[SCAN+rVV10] Cu3SbTe4 [Pmn21]: density of states within about 0.4 eV of the Fermi energy = 0.392 states/eV per atom
[BEEF-vdW] LuH2Br [R-3m]: lowest zone-center optical phonon frequency (negative if imaginary) = 39.43 cm^-1
[GGA-PBEsol] Ti2NbSb [P4/mmm]: ΔEf = -0.40 eV/atom
[r²SCAN+D3(BJ)-ATM] SnZnS2, point defect Cu_{Zn} in a sheet, 1 in every 8 substituted (remark: doubtful): electron affinity χ = 5.69 eV
[PET-MAD-S 1.6+D3(BJ) (machine-learned potential)] Sr2OPo [P4/nmm]: compression modulus = 49 GPa
[HSEsol] UHg2(10-10) surface [P6/mmm], t_film = 8.8 Å: magnetic moment per atom = 1.21 μB per atom
[r²SCAN] HfTiN2 [P63/mmc], (11-20) surface, 7.7 Å film: density of states within about 0.2 eV of the Fermi energy = 0.372 states/eV per atom
[GAM] BaZnOS(110) surface [Pca21], t_film = 10.2 Å: electron affinity χ = 2.05 eV